Simulation summary

Al3BN2P2 (P-4m2), +2.4% biaxial strain in the (001) plane, other dimensions held by GW (G₀W₀@PBE) → calculated band-gap energy 1.46 eV
In2AlSb3 (Cm) by HSE06 hybrid DFT (remark: doubtful: it includes the strain energy of another functional's geometry) → formation energy 0.01 eV per atom